Computed values

crystal & symmetry & case & functional & mean outward shift of the defect site's first shell of neighbours [Å] & largest shift of a host atom [Å] \\
\hline
SbP$_{5}$ & Cm & neutral P vacancy (site 2 of 5), 60-site supercell & r2SCAN+D3(BJ) & -0.264 & 0.706 \\
Al$_{4}$Ti$_{3}$C$_{6}$ & R$\bar{3}$m & neutral Ti vacancy (site 1 of 2), 52-site supercell & r²SCAN & 0.089 & 0.089 \\
Ta$_{2}$Zn$_{3}$Al$_{3}$ & Pmmm & neutral Zn vacancy (next to 4 Al, 4 Ta and 4 Zn), 32-site supercell & r²SCAN & -0.038 & 0.087 \\
Y$_{8}$C$_{4}$Bi & C2/m & neutral C vacancy (site 2 of 2), 26-site supercell & r²SCAN & 0.093 & 0.133 \\
CaMg$_{5}$Y$_{4}$ & P4/mmm & neutral Y vacancy (8-fold site), 40-site supercell & r²SCAN & -0.206 & 0.238 \\
Pt$_{2}$Cu$_{3}$ & P4$_{2}$/m & neutral Pt vacancy, 40-site supercell & r²SCAN & -0.050 & 0.083 \\
La$_{2}$Pt$_{2}$Au & P4/mbm & neutral La vacancy, 30-site supercell & r²SCAN & -0.069 & 0.148 \\
La$_{3}$TiPd$_{12}$ & P4/mmm & neutral Pd vacancy (site 3 of 5), 32-site supercell & r²SCAN & 0.002 & 0.039 \\
Zr$_{3}$InN$_{2}$ & P6$_{3}$/mmc & neutral N vacancy, 36-site supercell & r²SCAN & 0.066 & 0.080 \\
YInSe$_{3}$ & R$\bar{3}$ & neutral Se vacancy, 30-site supercell & r²SCAN & -0.112 & 1.123 \\
In$_{2}$Ga$_{2}$AlAs$_{5}$ & I$\bar{4}$m2 & neutral As-on-In antisite defect, 30-site supercell & r²SCAN & -0.001 & 0.032 \\
Zr4AuN3 & P63/mmc & neutral Zr vacancy (6-fold site), 48-atom cell & r²SCAN & 0.110 & 0.122 \\
La$_{3}$YGa$_{4}$ & P4/mmm & neutral La-on-Y antisite defect, 32-site supercell & r²SCAN & 0.132 & 0.185 \\
Al$_{3}$AsSb$_{2}$ & P6$_{3}$mc & neutral Al-on-As antisite defect, 48-site supercell & r²SCAN & 0.073 & 0.105 \\
Ta$_{4}$Mo$_{3}$Ir & Pmmm & neutral Ta vacancy (next to 2 Ir and 6 Mo), 32-site supercell & r²SCAN & -0.016 & 0.071 \\
TaIr7 & Fm-3m & neutral Ir vacancy (next to 10 Ir and 2 Ta), 32-atom cell & r²SCAN & -0.024 & 0.085 \\